First-principles data

We ran LAK on r²SCAN geometries on an O atom (of a hydroxyl; neighbours In at 2.21 Å (which has 6 O), In at 2.32 Å (6 O), In at 2.34 Å (5 O); H at 0.993 Å; 0.99 Å from the defect) at interstitial H (charge +1; as a hydroxyl; nearest metals In at 2.5 Å, Ga at 2.7 Å, In at 2.7 Å, In at 2.9 Å and Ga at 2.9 Å) in amorphous 2:1:2 indium-gallium-zinc oxide (remark: such values missed their lab check; a learned potential made the glass) and found that its ¹⁷O quadrupole coupling C_Q (eQV_zz/h) is -5.32 MHz and its electric field gradient asymmetry parameter is 0.44.

When trivalent Si center back-bonded to two Si atoms and one O atom near the interface of Si(001)/SiO₂/HfO₂ (0.6 Å into the Si from interface 1, the upper (001) face of Si against SiO2, total charge 0, reaction: Si• + NH3 → Si-NH2 + H) is calculated with hybrid DFT (HSE06) (remark: one path at one site in one model; the bonds that change differ from those named; the released atom ends up bonded, not free; may include a change elsewhere in the stack; not checked against measurements), the ΔE_TS vs. DB⁰ + NH₃(g) is 0.69 eV.

We ran ωB97M-V/SMD//B3LYP-D4 on the first intermediate in the aqueous cleavage of the Si-N bond of SiF3-N(SiH3)2 (a cluster model of silicon nitride) by water (helped by ethylenediamine) (3 further explicit waters, etchant at 1 mol/L, associative path; at this point: adduct) and found that its Wiberg bond index of the Si–N bond to the leaving group is 0.74, its IAO-derived charge of the silicon center is 1.98 e, its net atomic charge of the leaving N from IAO population analysis is -1.34 e and its bond order (Wiberg) of the new Si–O linkage is 0.45.

When a mercury-for-silicon substitution in zinc blende SiGe (ordered-alloy cell, N↑ − N↓ equivalent to 1 μB with defect charge -1 and 0 μB with defect charge -2) is calculated with hybrid DFT (HSE06), the mass-weighted displacement ΔQ between charge states -1 and -2 is 2.06 amu^½ Å and the max. atomic displacement, -1/-2 is 0.09 Å.

We ran r²SCAN ΔSCF on HSE06 geometries on an Al atom (bonded to 5 O at 1.80 to 1.96 Å; 5.1 Å into the amorphous Al2O3 from the interface) in a stack of amorphous Al2O3 on β-Ga2O3(-201) (remark: atoms' shifts narrowly missed their lab check; one small model of the interface; the glass has partly ordered; the frozen core made Al's shifts 12% off in test molecules) and found that its Al 2p core-level shift with respect to the mean binding energy in the a-Al₂O₃ interior is 0.15 eV.

When the reaction GaMe3 → GaMe2* + Me* (GaMe3 = trimethylgallium) on a-Al₂O₃ with a surface OH coverage of 7.2 per nm² (surface cell area 1.11 nm²) is calculated with r²SCAN+rVV10 (remark: this method missed its lab check on barriers; includes a surface proton's move; one patch of a glass that a learned potential made; other bonds change too; the slab has a lower form), the ΔE‡ (from the adsorbed state) is 1.64 eV.

We ran rev-vdW-DF2 on Ru(101̄1) with one Ru atom 0.3 Å below the surface replaced by B and found that its h_B above the clean-surface top atomic plane is -0.82 Å, its displacement Δr of B from its nominal lattice site is 0.57 Å, its distance between B and the closest Ru atom is 2.22 Å, its Bader charge of the boron atom is -0.16 e and its maximum relaxation distance of any host atom is 0.13 Å.

We ran RPBE//rev-vdW-DF2 on the step from cyclo[CH(O)CHCHCHCHCH]* and O* (initial state) to cyclo[CCHCH(O)CHCHCH]* and OH* (final state) on the Ir(211) facet (remark: not checked against measurements) and found that its reaction energy E_rxn, non-interacting separate adsorbates is 0.64 eV.

When one triplet O2 molecule in porous OSG (SiCOH) with CH3/Si = 2/3 (Si₂₇C₁₈O₄₅H₅₄ cell) (transition state with closest guest–host pair O···H at 2.92 Å, in one cell's bottleneck centred 2.96 Å from the nearest atom of the glass without the guest) is calculated with r²SCAN+rVV10 (remark: the glass is a bond-switching model; the search can miss sites where the gas takes an electron or reacts; a lower path may be missing; the top is approximate, as no saddle converged), the highest harmonic eigenfrequency of the guest with the glass immobilised is 1640 cm^-1, the 2nd highest guest harmonic frequency in the frozen-host approximation is 50 cm^-1, the 3rd highest harmonic vibrational wavenumber of the guest in the rigid glass is 50 cm^-1 and the harmonic vibrational frequency of the guest's 4th highest mode with the glass atoms frozen is 50 cm^-1.

When the gas-phase reaction InCl3 + H2S → InCl2(SH) + HCl is calculated with transition-state theory on ωB97M-V//PBE0-D3(BJ) (remark: not checked against measurements; the saddle lies below the separated products; the barrier from the reactants' complex may be much higher), the log10 k_eff (s⁻¹) per molecule at 100 Pa co-reactant pressure and 200 °C is 2.2, the log10 k_eff (s⁻¹) per molecule at 100 Pa co-reactant pressure and 300 °C is 2.3 and the log10 k_eff (s⁻¹) per molecule at 100 Pa co-reactant pressure and 400 °C is 2.4.

When a Ga atom (bonded to 4 O at 1.81 to 1.89 Å) in amorphous ternary oxide containing gallium and zinc in a mole ratio of 5 to 1 (non-defective cell, melt-quench realization 1) is calculated with r²SCAN with semicore states (remark: such values missed their lab check; a learned potential made the glass), the nuclear quadrupole coupling constant C_Q of ⁷¹Ga is 24.5 MHz.

We ran DFT (r2SCAN) on O vacancy in the vicinity of the a-SiO₂/a-Al₂O₃ interface (layer: amorphous SiO₂, distance from interface 1: 1.7 Å, bonded atoms: 2 Si) (remark: one site in one model; a metastable level in HSE06; not converged with the cell's size; the same calculation in HSE06 missed its lab check) and found that its Fermi level above the amorphous Al₂O₃ VBM at which charge states +2 and +1 have equal formation energy is 2.09 eV.

When polar orthorhombic (Pca21) Hf0.5Zr0.5O2 with La on 6.25% of the cation sites and compensating vacancies on 1.56% of the O sites ((111) film at +3% biaxial strain, one quasi-random Hf15Zr15La2O63 cell) is calculated with r²SCAN+rVV10, the average Born effective charge of La is 4.26 e, the average Born effective charge of Hf is 5.24 e, the average Born effective charge of Zr is 5.28 e and the average Born effective charge of O is -2.64 e.

When gaseous AlMe(NH2) (name: amido(methyl)aluminium) is calculated with CCSD(T)//ωB97X-D3(BJ) (remark: not checked against measurements), the ionisation energy (vertical) is 7.30 eV, the adiabatic ionization energy (AIE) is 6.42 eV, the VEA is 0.71 eV, the adiabatic electron affinity (EA_a) is 1.00 eV and the anion VDE is 1.23 eV.

When [Ga(C₂H₃O₂)(H₂O)₅]²⁺(aq) (octahedral, singlet, ligand bound by 1 carboxyl O; ligand, in any protonation state: acetate) is calculated with B3LYP-D4/C-PCM with no outer waters, the O–H bond length for the most positively charged H is 0.973 Å, the zero-point vibrational energy is 466.1 kJ/mol and the CN of Ga is 6.

When the elementary step CH₃N(CH)CH* + * → CH₃NCH* + CH* on Mo(110) is calculated with harmonic transition-state theory on r²SCAN+rVV10//rev-vdW-DF2 (remark: the same calculation in rev-vdW-DF2 missed its lab check on barriers), the decadic logarithm of the forward rate coefficient in s⁻¹ at 200 °C is 7.1, the decadic logarithm of the forward rate coefficient in s⁻¹ at 300 °C is 8.3, the decadic logarithm of the forward rate coefficient in s⁻¹ at 400 °C is 9.1 and the log10(k_rev/s⁻¹) at 300 °C, per site at unit coverages is -8.7.

When C on Si's site next to Ga on Si's site in α-quartz SiO2 [P3221] (charge 0, spin 1/2, about C1 symmetry, nucleus: O with 1 Si at 1.66 Å, with the most spin) is calculated with r²SCAN on HSE06 geometries (remark: in a test radical the isotropic part was over 25% off the all-electron value), the Fermi contact hyperfine coupling a_iso of ¹⁷O is -91.8 MHz and the A_dip(¹⁷O) (A∥ = A_iso + 2A_dip) is -133 MHz.

When Hf(N(CH3)2)2 adsorbed on Si-terminated HfSi(210) (axes b < c < a) is calculated with RPBE//rev-vdW-DF2 (remark: the same calculation in rev-vdW-DF2 missed its lab check), the ΔE_f [Hf(s), CH₄(g), NH₃(g), H₂(g) reference] is 3.59 eV.

When a Zn atom (bonded to 4 O; 3.67 Å from the defect) at an O vacancy (charge +2; the missing O was bonded to 3 In and 1 Ga; nearest metals Ga at 1.6 Å, In at 2.1 Å, In at 2.5 Å, In at 2.8 Å and In at 3.3 Å) in amorphous In-Ga-Zn oxide (In:Ga:Zn = 4:1:1) is calculated with DFT (r2SCAN) (remark: such values missed their lab check; a learned potential made the glass), the ⁶⁷Zn quadrupolar coupling constant C_Q is 25.7 MHz and the electric field gradient asymmetry parameter is 0.61.

When the etch step *In + *OH + HF(g) + H2O(g) → *In-F + H2O(g) + H2O(g) (HF turning OH into H2O, with H2O as the proton's relay, with its F going to In) on amorphous InGaZnO₄ surface with 6.9 OH nm⁻² (1.16 nm² supercell) is calculated with r²SCAN+rVV10 (remark: one patch of a glass that a learned potential made; the saddle covers only a later part of the step; the surface is metastable, as it has a lower form), the zero-point energy contribution to the activation energy from the adsorbed state is 0.03 eV and the zero-point correction to the apparent activation barrier, measured from the separated reactants is 0.21 eV.

When the reaction Mo(CO)6 → MoC6O6(NH2)* (in which the surface's Si-N bond parts, with what it took from the surface in brackets) at a full inhibitor layer of butanal (bound by butanal → C4H8O*; 0.9 per nm²) on amorphous Si₃N₄ surface with 4.3 NH₂ nm⁻² and 4.3 NH nm⁻² (surface cell area 1.16 nm², p = 10 Pa) is calculated with transition-state theory on ωB97M-V//r²SCAN+rVV10 (remark: not checked against measurements; from a constrained structure, not a true saddle; its edge-sharing tetrahedra may be unusually reactive; one patch of a glass that a learned potential made; the slab has a lower form; with estimated vibrations), the log10 k_fwd (k_fwd in s⁻¹, adsorbed reactant) at 250 °C is -5.6.

We ran r²SCAN ΔSCF on r²SCAN+rVV10 geometries on a C atom (bonded to 3 H and C; one of 2 alike) of intact adsorbed AlMe2(OiPr) on clean (100)-oriented TiN surface (θ = 0.86 nm⁻²) (remark: not checked against measurements) and found that its initial-state part of the C 1s shift (relative to C bonded to 3 H and C in gaseous AlMe2(OiPr), after adding the adsorbate-free surface's work function) is 0.35 eV.

When the reaction Si-N + NH3 → Si-NH2 + H-N of one molecule with one Si-N bond in amorphous Si₂N₂O network (at the TS geometry, for one 1.75 Å bond chosen as representative, with 4 N around the Si under attack and 3 Si around the leaving N, at 90° and 151° to the bond) is calculated with r²SCAN+rVV10 (remark: a learned potential made the glass; other bonds change too; the highest of 2 saddles; leaves out any barrier to the bond's final parting), the net charge on the attacked Si by Bader partitioning is 3.12 e, the Bader charge of the leaving nitrogen is -2.14 e, the Bader charge on the N atom of the molecule is -1.53 e and the Bader charge on the transferred H atom is 0.49 e.

We ran optB88-vdW//r²SCAN+rVV10 on HfCl4 adsorbed on a full inhibitor layer of ethanethiol (bound by EtSH → C2H5S* + ½ H2; 6.1 per nm²), less one molecule per cell, on clean tungsten (110) surface (surface cell area 1.48 nm²) (remark: not checked against measurements; it binds more strongly between the inhibitors) and found that its adsorption energy for molecular (undissociated) adsorption, negative if favourable is -0.49 eV.

We ran r²SCAN+rVV10 on Cl adsorbed on clean Ag(111), coverage 20.8 nm⁻² (0.86 nm² supercell) (remark: a rebuilt layer, which a real surface needn't reach; this method missed its lab check on level shifts) and found that its surface work function is 5.86 eV and its ΔWF vs. unmodified surface is 1.35 eV.

When a C atom (bonded to 2 O and C, and to Si of the surface) of intact adsorbed acetic acid on bare C54-phase TiSi₂(001) (θ = 0.64 nm⁻²) is calculated with PBEsol ΔSCF on r²SCAN+rVV10 geometries (remark: its lab check passed, but had no case like this; the thin slab distorts; the surface is metastable, as it has a lower form), the E_B(C 1s) (E_F = 0, calibrated to one experimental line) is 287.31 eV.

We ran scalar-relativistic CCSD(T) on the germanium–hafnium neutral-atom pair in isolation (state: lowest found, energy reference: free atoms) (remark: not checked against measurements; lacks spin-orbit coupling, which matters here) and found that its interatomic potential at 1.8 Å is 2.957 eV and its interatomic potential at 2.2 Å is -2.383 eV.

When Mg/Ge co-substituted wurtzite GaN with cation-site fractions of 8.33% Mg and 8.33% Ge (unstressed, disorder represented by a single Ga₄₀Mg₄Ge₄N₄₈ quasirandom cell) is calculated with hybrid DFT (HSE06) (remark: not checked against measurements), the open-circuit LA velocity along c, v_L^D is 8.07 km s⁻¹.

We ran r²SCAN on PBEsol geometries on vacancies created by randomly removing Al atoms in Al1 Os1 [Pm3̄m] (6.1 defects per 100 lattice sites, i.e. 12% of the Al sublattice) and found that its g(E_F), electronic density of states per atom at the Fermi level is 0.66 states/(eV atom).

When interstitial Si in TiSi [Pnma] is calculated with DFT-PBEsol (remark: the same calculation in r2SCAN missed its lab check on diffusion in compounds), the a-axis diffusion barrier is 0.68 eV, the total activation enthalpy of diffusion along [100], ΔH_f + ΔH_m, at stoichiometry and 300 °C is 4.84 eV, the migration barrier along b is 1.61 eV, the activation energy Q for diffusion ∥ b, defect formation energy plus migration barrier, stoichiometric compound at 300 °C is 5.78 eV, the E_m along c is 1.61 eV and the activation energy for diffusion along c (formation + migration), stoichiometric crystal at 300 °C is 5.78 eV.

We ran hybrid DFT (HSE06) on Cl_Se in free-standing monolayer Janus 2H-WSSe (remark: not checked against measurements) and found that its E_f(q = 0), Cl₂ gas and solid Se references is 1.44 eV.

When Ti substituting for Al at the coincidence interface of NiAl(110) with O-terminated α-quartz SiO2(0001) (substituting for Al 1.2 Å from the interface plane, one solute atom per 1.74 nm², matched at 15:8 surface cells, rotated by 30°, SiO2 strained by 2.9% and 0.8%) is calculated with DFT (r2SCAN) (remark: not checked against measurements; an idealized interface, with no sites tried inside the SiO2; the partner has distorted), the segregation energy E_seg (zero: solute substituting in bulk NiAl, negative: bound) is -0.58 eV.